Computed values

At the SCAN level, MoSiC₂ (space group P3m1) shows a DOS within ~0.4 eV of E_F of 0.382 states/eV per atom.
According to r2SCAN meta-GGA, Pt₆CoIrSi₈ (space group Cm) has a DOS within ~0.4 eV of E_F of 0.232 states/eV per atom and a Pt₃IrSi₄–Pt₃CoSi₄ mixing energy (Cm endmembers as reference) of 2.722 meV/atom.